O5TaV (space group P2_1/c, #14), O interstitial
functional: r2SCAN with HSE06 band edges
zero phonon line (electron capture at charge +1): 2.04 eV
relaxation energy (electron capture at charge +1): 1.36 eV
mean phonon energy (electron capture at charge +1): 64 meV
classical barrier to nonradiative capture (electron capture at charge +1): 0.08 eV

C4N4PtZn(100) surface (space group P4_2/mcm, #132), half a layer of Zn termination above 2 N
functional: r²SCAN
outer atoms move out from slab middle (Zn): -0.16 Å